Simulation summary

compound  symmetry  theory  remark  formation energy [eV/atom]  experimental value
Sb3B5N8  Pmm2  DFT-LDA  doubtful: it includes the strain energy of another functional's geometry  -0.10  -
orthorhombic BaSnTi₂O₆  #25  SevenNet-0 (machine-learned potential)  -  -2.72  -
rhombohedral Li₆InAuS₄  #148  PET-OMat-S (machine-learned potential)  -  -0.88  -
monoclinic Zr₂Si₂SO₇  #8  DFT-LDA  doubtful: it includes the strain energy of another functional's geometry  -3.12  -
monoclinic AlB₆N₄As₃  #8  PET-MAD-S 1.6 (machine-learned potential)  doubtful: it relaxed to a cell whose proportions differ from the given one's by over 8%  -0.32  -
InGa2SbAs2  P3m1  DFT (PBE)  -  -0.22  -
orthorhombic Ag₅CuGe₂  #25  PW91  -  0.11  -
kotulskite (PdTe)  P63/mmc  DFT (PBEsol)  -  -0.38  formation enthalpy -9 kcal/mol, or -0.195 eV/atom (298 K)
Au2CdSiSe4  I-4  DFT (PBE)  doubtful: it includes the strain energy of another functional's geometry  -0.22  -
Pb2TiSnO6  Pmm2  MACE-MPA-0 (machine-learned potential)  -  -2.00  -
orthorhombic SrHfCo₂Ga₁₀  #47  DFT (PBEsol)  doubtful: it includes the strain energy of another functional's geometry  -0.34  -
Y4Te3  R-3m  DFT-LDA  -  -1.17  -
orthorhombic InBSb₂  #51  DFT-LDA  -  0.53  -
MnFeCoNi5  Pmmm  DFT (PBE)  doubtful: it includes the strain energy of another functional's geometry  -0.08  -
monoclinic La₂SiGeO₇  #8  r2SCAN meta-GGA  -  -3.14  -
rhombohedral Hf₆TaC₄N₃  #160  PET-OMat-S (machine-learned potential)  -  -1.25  -
tetragonal ordered Zr₀.₅Hf₀.₅N  #123  DFT (PBEsol)  -  -1.96  -
orthorhombic SbNbSe₄  #65  r2SCAN meta-GGA  doubtful: it includes the strain energy of another functional's geometry  -0.38  -
monoclinic Ta₆WSi₇  #12  r2SCAN meta-GGA  -  -0.08  -
tetragonal ordered InP₀.₈As₀.₂  #82  WC  doubtful: it includes the strain energy of another functional's geometry  -0.22  -
Li2PbSnS5  P3m1  DFT-LDA  -  -0.65  -
rhombohedral magnesium silicon arsenide  #166  r2SCAN meta-GGA  doubtful: it includes the strain energy of another functional's geometry  -0.15  -
tetragonal La₂YAlO₆  #123  LAK  doubtful: it includes the strain energy of another functional's geometry  -3.43  -
trigonal InGa₃Se₃S  #156  PET-OMAD-S+D3(BJ) (machine-learned potential)  -  -0.52  -